Compound & Case & Theory & Remark & Result \\
\hline
O vacancy near the interface of orthorhombic Hf0.5Zr0.5O2(100) on amorphous Al2O3 & 0.0 Å into the amorphous Al2O3 from interface 1, total charge 0, reaction: among the atoms of the O vacancy + H2, a step that breaks Al-H and Al-H and forms Zr-H and Hf-H & HSE06 & one path at one site in one model; not checked against measurements & energy of the initial state relative to the neutral site alone and H2 in the gas -1.20 eV \\
V_O near the a-SiO2/a-InGaZnO4 interface, model 2 & 3.4 Å into the amorphous InGaZnO4 from interface 2, total charge 0, reaction: the O vacancy + H2 → 2 H on its cations & RPBE & one path at one site in one model; not checked against measurements & energy of the initial state relative to the neutral site alone and H2 in the gas 1.00 eV; energy of the transition state relative to the neutral site alone and H2 in the gas 1.87 eV; energy of the final state relative to the neutral site alone and H2 in the gas 1.17 eV \\
regular Hf-O bond near the interface of HfO2 on Si(001) & 1.7 Å into the amorphous HfO2 from interface 1, the upper (001) face of Si against HfO2, total charge 0, reaction: among the atoms of Hf-O + H2, a step that breaks Si-O and H-H and forms Si-H, O-Hf and O-H & RPBE & one path at one site in one model; an end point may not be fully relaxed; the path dips below its start; not checked against measurements & energy of the initial state relative to the neutral site alone and H2 in the gas 0.69 eV \\
regular indium-oxygen bond near the interface of amorphous HfO2 on amorphous In2O3 & 0.5 Å into the amorphous In2O3 from interface 1, total charge 0, reaction: among the atoms of In-O + H2, a step that breaks In-O, In-O, In-O, In-O, In-O, In-O and H-H and forms In-O, In-O, In-O, In-H, In-H, In-O, In-O, In-O and O-H & HISS & one path at one site in one model; may include a change elsewhere in the stack; not checked against measurements & energy of the initial state relative to the neutral site alone and H2 in the gas 1.06 eV; energy of the final state relative to the neutral site alone and H2 in the gas 0.12 eV \\